Calculated properties

We ran DFT-PBEsol on MgSiPSb in No. 9 (remark: doubtful) and found that its ε(0) is 14.0.
We ran DFT-PBEsol on Bi4O7 in No. 2 (+1% biaxial strain parallel to (001)) (remark: doubtful) and found that its ε(0) is 39.3.